Calculated properties

TiBi2CaO6 in R3 by r2SCAN -> hole Fröhlich parameter αh 5.45, binding energy E_pol of a hole polaron 352 meV, mean energy of the longitudinal polar phonons 59 meV
K3PS4 in Pnma by r2SCAN+rVV10 and r2SCAN -> hole Fröhlich parameter αh 4.73, binding energy E_pol of a hole polaron 124 meV, m* (hole polaron) 5.8 m_e, mean energy of the longitudinal polar phonons 24 meV
Bi2P4O13 in C2/c by r2SCAN -> hole Fröhlich parameter αh 8.45, mean energy of the longitudinal polar phonons 50 meV
SrS2C2N2 in C2/c by r2SCAN -> hole Fröhlich parameter αh 5.70, mean energy of the longitudinal polar phonons 26 meV